Simulation summary

* periclase (magnesia), Sn-for-Mg substitution, charge +2, atom: Mg with 6 O at 2.04 to 2.16 Å, 3.1 Å from the defect: r2SCAN ΔSCF (remark: such values missed their lab check, which had only other elements; the frozen core may make Mg's shifts 10 to 20% too large) Mg 2p binding energy shift with respect to the pristine bulk 0.88 eV, initial-state Mg 2p binding-energy shift with respect to the pristine crystal 0.89 eV, final-state contribution to the Mg 2p core-level shift relative to the perfect crystal -0.01 eV
* beta-Ga2O3 [C2/m], Mg on Ga's site next to a vacancy of O, charge +1, on the O site with 4 Ga at 1.87 to 2.08 Å and the Ga site with 6 O at 1.94 to 2.08 Å, atom: Mg with 5 O at 1.91 to 2.11 Å, part of the defect: r2SCAN ΔSCF (remark: such values missed their lab check, which had only other elements; the frozen core may make Mg's shifts 10 to 20% too large) Mg 2p XPS chemical shift vs. Mg on the Ga site (q = -1) 1.04 eV, initial-state contribution to the Mg 2p core-level shift relative to substitutional Mg on the Ga site in charge state -1 1.01 eV, final-state relaxation contribution to the Mg 2p BE shift (reference: Mg on the Ga sublattice at charge -1) 0.03 eV
* InGaZnO₄ (IGZO) [P2/m], Mg-for-Zn substitution next to a F-for-O substitution, Ga and Zn ordered in rows, charge +1, on the O site with 1 Zn at 1.98 Å and 3 In at 2.15 to 2.17 Å, atom: Mg with 4 O at 1.94 to 2.10 Å and 1 F at 2.03 Å, part of the defect: PBEsol ΔSCF on r2SCAN geometries (remark: such values missed their lab check, which had only other elements; the frozen core may make Mg's shifts 10 to 20% too large) Mg 2p XPS chemical shift vs. Mg on the Zn site (q = 0) 0.56 eV
* ordered Hf₀.₅Zr₀.₅O₂ [Pc], N-for-O substitution next to a Mg-for-Hf substitution, polar orthorhombic phase, Hf and Zr in alternate (001) planes, charge -1, on the O site with 2 Hf at 2.04 to 2.14 Å and 1 Zr at 2.17 Å, atom: Mg with 6 O at 1.97 to 2.45 Å and 1 N at 2.27 Å, part of the defect: r2SCAN ΔSCF (remark: such values missed their lab check, which had only other elements; the frozen core may make Mg's shifts 10 to 20% too large) Mg 2p XPS chemical shift vs. Mg on the Hf site (q = -2) -0.16 eV, initial-state contribution to the Mg 2p core-level shift relative to substitutional Mg on the Hf site in charge state -2 -0.08 eV, final-state relaxation contribution to the Mg 2p BE shift (reference: Mg on the Hf sublattice at charge -2) -0.08 eV
* wurtzite aluminum nitride [P6₃mc], vacancy on the N sublattice next to a Mg-for-Al substitution, charge +2, atom: Mg with 3 N at 1.95 to 1.98 Å, part of the defect: r2SCAN ΔSCF (remark: such values missed their lab check, which had only other elements; the frozen core may make Mg's shifts 10 to 20% too large) Mg 2p XPS chemical shift vs. Mg on the Al site (q = -1) 2.28 eV, initial-state contribution to the Mg 2p core-level shift relative to substitutional Mg on the Al site in charge state -1 2.24 eV, final-state relaxation contribution to the Mg 2p BE shift (reference: Mg on the Al sublattice at charge -1) 0.04 eV
* monoclinic HfO2 [P21/c], Mg on Hf's site next to Sn on Hf's site, charge 0, atom: Mg with 7 O at 2.03 to 2.31 Å, part of the defect: PBEsol ΔSCF on r2SCAN geometries (remark: such values missed their lab check, which had only other elements; the frozen core may make Mg's shifts 10 to 20% too large) Mg 2p XPS chemical shift vs. Mg on the Hf site (q = -2) 0.56 eV
* beta-silicon nitride [P6₃/m], vacancy on the N sublattice next to a Mg-for-Si substitution, charge -1, on the N site with 3 Si at 1.73 Å, atom: Mg with 3 N at 1.94 to 1.95 Å, part of the defect: PBEsol ΔSCF on r2SCAN geometries (remark: such values missed their lab check, which had only other elements; the frozen core may make Mg's shifts 10 to 20% too large) Mg 2p XPS chemical shift vs. Mg on the Si site (q = -2) 1.42 eV
* anatase titania [I4₁/amd], H in an interstitial position next to a Mg-for-Ti substitution, charge -1, atom: Mg with 6 O at 1.99 to 2.13 Å, part of the defect: r2SCAN ΔSCF (remark: such values missed their lab check, which had only other elements; the frozen core may make Mg's shifts 10 to 20% too large) Mg 2p XPS chemical shift vs. Mg on the Ti site (q = -2) 0.23 eV, initial-state contribution to the Mg 2p core-level shift relative to substitutional Mg on the Ti site in charge state -2 0.18 eV, final-state relaxation contribution to the Mg 2p BE shift (reference: Mg on the Ti sublattice at charge -2) 0.05 eV